{"compound": "Sr2Ta2O5N", "space_group": "P4/mmm", "method": "r2SCAN meta-GGA", "incompressibility [GPa]": 206}
{"compound": "ZnIn2Te3Se", "space_group": "P1", "method": "r2SCAN+rVV10", "m_e* [m₀]": 0.16}
{"compound": "CuCl₂·2H₂O", "space_group": "Pmna", "method": "r2SCAN+U+rVV10", "calculated bandgap [eV]": 2.2}
{"compound": "sodium nickel ruthenium fluoride (NaNiRuF₆)", "space_group": "C2/m", "method": "r2SCAN+U", "magnetic ordering (Curie) temperature [K]": 28, "mean-field estimate of the ordering temperature [K]": 48, "Curie–Weiss temperature [K]": -29, "spin-wave bandwidth [meV]": 22, "magnon stiffness constant D [meV Å²]": 101, "A_exch [pJ/m]": 0.29}
{"compound": "hafnium platinum germanide (HfPt₇Ge₂)", "space_group": "I4/mmm", "method": "r2SCAN meta-GGA", "Hf 5d partial density of states at the Fermi level per eV per Hf atom": 0.18, "Pt 5d partial density of states at the Fermi level per eV per Pt atom": 0.18, "Ge 4s partial density of states at the Fermi level per eV per Ge atom": 0.045, "Ge 4p partial density of states at the Fermi level per eV per Ge atom": 0.22}
{"compound": "intermetallic SrMg₃Al₂", "space_group": "C2/m", "method": "r2SCAN meta-GGA", "spectral width of the hyperbolic regime [eV]": 0.00, "avg. Im ε_inter for λ from 800 to 2500 nm": 37}
{"compound": "intermetallic MgNi₂Zn₂", "space_group": "P4/mbm", "method": "r2SCAN meta-GGA", "reflection dip wavelength λ_dip [nm]": 450, "dip reflectance [%]": 40}
{"compound": "intermetallic La₂Pd₃AuZn₄", "space_group": "P4̄m2", "method": "r2SCAN meta-GGA", "DOS at E_F with SOC [per eV per atom]": 0.54}
{"compound": "cesium cadmium scandium oxide (CsCdScO₃)", "space_group": "Cmcm", "method": "r2SCAN meta-GGA", "shortest Sc–O bond length [Å]": 1.92, "shortest Cd–O bond length [Å]": 2.19, "shortest Cs–O bond length [Å]": 2.98}
{"compound": "intermetallic Mg₅ZrAg₄", "space_group": "P4/mmm", "method": "r2SCAN meta-GGA", "second-order elastic constant C11 [GPa]": 104, "second-order elastic constant C12 [GPa]": 48.5, "second-order elastic constant C13 [GPa]": 59.7, "second-order elastic constant C33 [GPa]": 88.7, "second-order elastic constant C44 [GPa]": 59.1, "second-order elastic constant C66 [GPa]": 40.8}
{"compound": "LaMgCrSnO₆", "space_group": "Pc", "method": "HSE06 hybrid DFT", "max abs(m) in Cr atomic spheres [μB]": 2.43}
{"compound": "manganese iron zinc nitride (Mn₆FeZnN₂)", "space_group": "P4/mmm", "method": "r2SCAN meta-GGA", "shear modulus μ [GPa]": 84.9, "Young's modulus E [GPa]": 207, "transverse contraction ratio": 0.22, "mass density [g/cm3]": 6.55, "modulus of hydrostatic compression [GPa]": 124, "universal anisotropy index (5G_V/G_R + K_V/K_R − 6)": 0.06}
{"compound": "intermetallic CsAuHg", "space_group": "Pmma", "method": "r2SCAN meta-GGA", "calculated bandgap [eV]": 0.0}
{"compound": "MgGa2Se4", "space_group": "I-42m", "method": "r2SCAN+rVV10", "shear modulus μ [GPa]": 21.0, "Young's modulus E [GPa]": 54.2, "transverse contraction ratio": 0.29, "mass density [g/cm3]": 4.58, "modulus of hydrostatic compression [GPa]": 42.4, "universal anisotropy index (5G_V/G_R + K_V/K_R − 6)": 1.9}
{"compound": "zirconium gallium carbide (Zr₁₀Ga₆C)", "space_group": "P3̄1m", "method": "r2SCAN meta-GGA", "density of states at the Fermi level [per eV per atom]": 0.75}
{"compound": "intermetallic Sc₇HfZr₄", "space_group": "P2/m", "method": "r2SCAN meta-GGA", "density of states at the Fermi level [per eV per atom]": 1.09}